compound	case	method	remark	saddle-point energy relative to the initial site, ZPE not included [eV]
near-surface diffusion of atomic N into the Ru(10-10) slab	10.1 N/nm² adlayer (7/cell), weakest-bound atom, subsurface ≤ 2.15 Å deep → 2.15–4.3 Å deep, most stable site of each range, rest on the surface	rev-vdW-DF2	not checked against measurements; metastable, as a structure with another adatom moved lies lower; the saddle leads to a state with another adatom moved; not the effective barrier, as the route passes a lower minimum that would trap the atom	2.13
S migration (inward) at tetragonal WSi2(112) (Si termination)	1.2 S nm⁻², initial state: lowest-energy site ≤ 2.15 Å deep, final state: lowest-energy site 2.15–4.3 Å deep	rev-vdW-DF2	not checked against measurements; metastable, as a structure with a displaced host atom lies over 1 eV lower; a lower route may have been missed; the saddle leads to a state with a displaced host atom; not the effective barrier, as the route passes a lower minimum that would trap the atom	2.21
out-diffusion of O at the ε-TaN(10-11) surface terminated by N	O_sub → O_ads between lowest-energy sites, starting depth ≤ 2.15 Å, weakest-bound of 4 adatoms per cell (4.8 nm⁻²), the rest coadsorbed	r²SCAN+rVV10 on rescaled rev-vdW-DF2 geometries	not checked against measurements; metastable, as a structure with another adatom moved lies lower; the saddle leads to a state with a displaced host atom; the saddle leads to a state with another adatom moved; not the effective barrier, as the route passes a lower minimum that would trap the atom	1.72
inward diffusion of N at the Si/Ti-terminated Ti5Si3(0001) surface	the most weakly bound atom of an adsorbed layer of 4.2 N atoms/nm² (2 per cell), with the others left on the surface, from its most stable site on the surface to that up to 2.15 Å deep	RPBE on rescaled rev-vdW-DF2 geometries	not checked against measurements; metastable, as a structure with one of the layer's atoms under the surface lies lower; a whole plane shifted sideways, so it may depend on the slab's size; a lower route may have been missed; not the effective barrier, as the route passes a lower minimum that would trap the atom	0.80